Simulation summary

crystal & space group & theory & remark & excess enthalpy over a mechanical mixture of C2/m Ba₄SbI₅ and C2/m Ba₄SbCl₅ [meV per atom] \\
\hline
Ba4SbICl4 & Cm & PBEsol0+SOC & doubtful: the cell and its end members may not have kept one structure & -13.16 \\
orthorhombic Ba₄SbI₄Cl & Immm & HSE06 & doubtful: the cell and its end members may not have kept one structure & 23.83 \\